With r2SCAN meta-GGA, we obtain for LiTiSbO5 (#2) an E_form of -2.30 eV per atom.